Task: estimate the RPBE//rev-vdW-DF2 result for Ti(CH₃)Cl₃/Al-terminated Al₃Ti(110) with an Cl precoverage of 10.0 nm⁻² (lateral cell area: 1.4 nm²) (remark: the same calculation in rev-vdW-DF2 missed its lab check on clean surfaces; the surface itself rearranges; an adsorbed state may be short-lived; the layer has a lower arrangement that the search missed; may include a further rebuilding of the surface).
Answer: E_ads (negative if bound) 0.27 eV

Task: estimate the rev-vdW-DF2 result for HCOOH adsorbed on the Ir(111) surface with 1.9 preadsorbed EtCp ligands per nm² (lateral cell area: 1.61 nm²) (remark: this method missed its lab check on clean surfaces).
Answer: E_ads (negative if bound) -0.61 eV

Task: estimate the r2SCAN+rVV10//rev-vdW-DF2 result for NH₃ adsorbed on the Ru(10-15) surface with 1.8 preadsorbed Cp ligands per nm² (lateral cell area: 1.69 nm²) (remark: the same calculation in rev-vdW-DF2 missed its lab check on clean surfaces).
Answer: E_ads (negative if bound) -1.15 eV

Task: estimate the optB88-vdW//rev-vdW-DF2 result for Rh(hfac)(CO)2 adsorbed on Rh(211) precovered with 5.6 CH3 per nm² (1.78 nm² cell, hfac: hexafluoroacetylacetonate) (remark: the same calculation in rev-vdW-DF2 missed its lab check on clean surfaces).
Answer: E_ads (negative if bound) -1.82 eV and change in E_ads with respect to the pristine surface (positive = less strongly bound) 2.10 eV

Q: What does rev-vdW-DF2//r2SCAN+rVV10 give for trisilylamine adsorbed on Si(100)-(2×1), with one F on each dimer atom (0.85 intact molecules per nm²) (remark: not checked against measurements; at best metastable, as a reacted form is lower in r2SCAN+rVV10)?
A: The adsorption energy E_ads (negative = exothermic) is -0.43 eV.

Q: What does rev-vdW-DF2//r2SCAN+rVV10 give for ZrCl4 adsorbed on bare InAs(110) (coverage 0.64 per nm², intact) (remark: the same calculation in r2SCAN+rVV10 missed its lab check)?
A: The adsorption energy E_ads (negative = exothermic) is -1.01 eV.

Q: What does optB88-vdW//rev-vdW-DF2 give for cyclo[C(CH₂)CHCHCHCH] on the Si-terminated ZrSi₂ (021) facet (axis convention c < a < b) (remark: the same calculation in rev-vdW-DF2 missed its lab check)?
A: The E_ads (negative if bound) is -2.25 eV and the E_form using CH₄ gas and H₂ gas as references is 5.52 eV.

Task: estimate the r2SCAN+rVV10 result for EtOH adsorbed on InP(100)-(2×2), ending in P dimers with one H each (0.72 intact molecules per nm²) (remark: not checked against measurements).
Answer: adsorption energy E_ads (negative = exothermic) -0.58 eV

Task: estimate the ωB97M-V//r2SCAN+rVV10 result for CHF₃ on aminated m-HfO₂(001) with 3.8 nm⁻² of bridging NH₂ and 3.8 nm⁻² of bridging OH (0.95 intact molecules per nm²) (remark: not checked against measurements; the surface is metastable, as it has a lower form).
Answer: adsorption energy E_ads (negative = exothermic) -0.44 eV

Task: estimate the RPBE//rev-vdW-DF2 result for SiH₂I₂ on the CH₃-modified NbSi₂(10-12) slab (silicon termination, initial CH₃ surface density 7.8 per nm²) (lateral cell area: 1.53 nm²) (remark: the same calculation in rev-vdW-DF2 missed its lab check on clean surfaces; the surface itself rearranges; an adsorbed state may be short-lived; it may split as it lands; may include a further rebuilding of the surface).
Answer: E_ads (negative if bound) 0.19 eV

Task: estimate the HSE06-D3//r2SCAN+rVV10 result for MeOH adsorbed on hydroxylated α-Al2O3(1-102), with 4.1 terminal OH and 4.1 bridging OH per nm² (0.82 intact molecules per nm²) (remark: not checked against measurements).
Answer: adsorption energy E_ads (negative = exothermic) -1.76 eV

Q: What does r2SCAN+rVV10 give for hexafluorobutadiene adsorbed on a free monolayer of WS2 (coverage 0.72 per nm², intact) (remark: not checked against measurements)?
A: The adsorption energy E_ads (negative = exothermic) is -0.46 eV.

Q: What does rev-vdW-DF2//r2SCAN+rVV10 give for C₂H₆ on fluorinated rutile SnO₂(110) (4.7 terminal F and 4.7 bridging F per nm²) (0.78 intact molecules per nm²) (remark: not checked against measurements; depends on the slab's thickness)?
A: The adsorption energy E_ads (negative = exothermic) is -0.18 eV.

Task: estimate the optB88-vdW//rev-vdW-DF2 result for MoCl5 adsorbed on Mo(321) precovered with 7.2 Cl per nm² (1.11 nm² cell) (remark: the same calculation in rev-vdW-DF2 missed its lab check on clean surfaces; the layer rearranges into a higher form than its reference, and a lower one may exist).
Answer: E_ads (negative if bound) -2.57 eV

Task: estimate the ωB97M-V//r2SCAN+rVV10 result for Ti(NMe2)4 adsorbed on Ge(100)-(2×1), with one OH and one H on each dimer, and every OH on the same side of the row (0.78 intact molecules per nm²) (remark: not checked against measurements; at best metastable, as a reacted form is lower in r2SCAN+rVV10).
Answer: adsorption energy E_ads (negative = exothermic) -0.98 eV

Task: estimate the HSE06-D3//r2SCAN+rVV10 result for SiH2(NHtBu)2 adsorbed on bare GaAs(110) (0.55 intact molecules per nm²) (remark: the same calculation in r2SCAN+rVV10 missed its lab check).
Answer: adsorption energy E_ads (negative = exothermic) -1.47 eV